Formula  Symmetry  Functional  Surface energy [J/m²]
SrAg₄Cd(101̄0) surface  P6̄m2, No. 187  r2SCAN meta-GGA  0.75
Ba₃Cu₄As₄(201) surface  C2/m, No. 12  r2SCAN meta-GGA  0.66
BaSi₆N₈(011) surface  Imm2, No. 44  r2SCAN meta-GGA  2.28
Li₂Tl₂GeTe₄(100) surface  Fmm2, No. 42  r2SCAN meta-GGA  0.14